Computed values

* ordered Ca2Zn0.5Cd0.5As2 (Cm): PET-OMat-S (machine-learned potential) E_form -0.95 eV per atom